First-principles data

melt-quenched amorphous InGaZnO4 (quench rate 3 K/ps), Zn atom (bonded to 4 O; 2.71 Å from the defect) at an O vacancy (charge +2; the missing O was bonded to 1 Ga and 2 Zn; nearest metals Ga at 2.0 Å, Zn at 2.1 Å, Zn at 2.7 Å, Ga at 3.1 Å and Ga at 3.1 Å) | r2SCAN meta-GGA (remark: not checked against measurements; a learned potential made the glass; the structure isn't a minimum in HSE06; includes a lasting rearrangement of the glass; without the cell's charged background, about 0.2 eV higher per unit of positive charge; with the core hole its sign may differ) | Zn 1s BE shift (initial state only) vs. mean Zn BE of the defect-free film: -0.01 eV | initial-state Zn 1s core-level shift (CLS) from the same atom's binding energy in the pristine structure: -0.25 eV